Computed values

| Compound | Symmetry | Method | Result |
|---|---|---|---|
| lithium bismuthate | R$\bar{3}$, no. 148 | DFT (r2SCAN) | magnetization M 0.00 μB/atom |
| Mg$_{5}$ScAl$_{7}$Si$_{5}$N$_{18}$ | P1, no. 1 | hybrid DFT (HSE06) | computed energy gap 5.21 eV |
| Bi2ZrB2O8 | R-3m | r2SCAN+rVV10 | V/N 10.6 Å^3/atom |
| Rb3BaHTe2 | I4mm | DFT (r2SCAN) | magnetization M 0.00 μB/atom |